crystal  space group  method  result
BeCN2  I-42d  r2SCAN  basal-plane hole effective mass 4.7 m0; effective hole mass along the crystallographic c axis 0.84 m0
C22H32Na2O16  P-1  r²SCAN+rVV10  hole mass along an axis tilted 24° from [110] 35 m0